First-principles data

According to DFT (PBEsol), palladium substituting for calcium in cubic monocalcium silicate perovskite (1 of 8 replaced) (remark: doubtful: the cell's symmetry or starting geometry may have kept it from a lower structure) has a theoretical largest energy gap near the Fermi level of 3.391 eV and a theoretical HOMO-LUMO energy gap ΔE$_{HL}$ of 0.000 eV.
According to r2SCANh, neutral arsenic on the phosphorus site (site 3 of 3) in Ga$_6$AlP$_3$As$_4$ (Imm2) (28 atoms per supercell) has a theoretical largest energy gap near the Fermi level of 2.081 eV and a theoretical HOMO-LUMO energy gap ΔE$_{HL}$ of 2.081 eV.
At the HSE06 hybrid DFT level, Zn substituting for B (4-fold site) in KB3H8 (P21/m) (8.33% Zn) shows a theoretical largest energy gap near the Fermi level of 4.260 eV, a theoretical HOMO-LUMO energy gap ΔE$_{HL}$ of 2.243 eV, a total magnetic moment per cell of 1 μB and a maximum local spin moment of 0.182 μB.
At the HSE06 hybrid DFT level, hafnium substituting for yttrium in La$_2$Y$_2$Lu$_2$O$_9$ (P$\bar{3}$m1) (1 of 6 replaced) (remark: doubtful: two programs disagree under PBEsol) shows a theoretical largest energy gap near the Fermi level of 3.704 eV and a total magnetic moment per cell of 1 μB.